DFT results

According to PBE, ScNbBO in Cmcm has a modulus of rigidity (G) of 147 GPa and a modulus of elasticity in tension of 356 GPa.
At the PBE level, monoclinic DyMg₅ in #11 shows a V/N of 24.4 Å³ per atom.